Computed values

With PBEsol, we obtain for the (101) surface of Hf2La2O5Se2 (#139) (film 4.0 angstroms in thickness) an ionization energy of 4.98 eV.
With HSE06, we obtain for the (100) surface of Cu2MgSe4Si (#121) (film 11.3 angstroms in thickness) an ionization energy of 6.44 eV.
With LDA, we obtain for the (010) surface of CdMgTe3Zn (#44) (film 4.5 angstroms in thickness) an ionization energy of 5.74 eV.
Calculations on the (110) surface of Bi2CdSn (#122) (film 9.5 angstroms in thickness) with mBEEF yield an ionization energy of 4.48 eV.
Calculations on the (001) surface of AlKS2 (#15) (film 10.1 angstroms in thickness) with r2SCAN yield an ionization energy of 5.92 eV.
With HSE06, we obtain for the (001) surface of YInO3 (Pnma) (8.2 Å film) an ionization energy of 6.82 eV.
With r2SCAN, we obtain for the (100) surface of Hg5S2Te3 (#119) (film 6.7 angstroms in thickness) (remark: doubtful: the cell's symmetry or starting geometry may have kept it from a lower structure) an ionization energy of 5.09 eV.
With HSE06, we obtain for the (010) surface of BrCl4Na5 (#12) (film 6.0 angstroms in thickness) an ionization energy of 6.75 eV.
With optB86b-vdW, we obtain for the (100) surface of At2Cs2ORb2 (#139) (film 14.2 angstroms in thickness) an ionization energy of 2.85 eV.
With r2SCAN, we obtain for the (100) surface of Cd4MgS5 (#119) (film 6.2 angstroms in thickness) an ionization energy of 6.08 eV.
With PBEsol, we obtain for a film, in (001) orientation, of AsRhTe (roughly 12 Å in thickness, outermost As sites occupied by Sb) an ionization energy of 4.82 eV.
Calculations on the (100) surface of Ga3NPAs (Imm2) (7.4 Å film) with HSE06 yield an ionization energy of 5.15 eV.